DFT results

Measurements on SnO2 (P42/mnm) find an ionisation energy of 8.6 eV. HSE03 predicts that the (010) facet of orthorhombic SnO2 [Pbca, No. 61] (d_slab = 14.5 Å) has an ionization energy of 9.18 eV.
PBE predicts that tetragonal TiNbCN [P4/mmm, No. 123] has a formation enthalpy of -1.12 eV atom⁻¹.